{"formula": "MoCrC2S2", "sg": "P2/m", "xc": "DFT-PBEsol", "average of the 12 shortest interatomic distances from the S site [Å]": 2.748}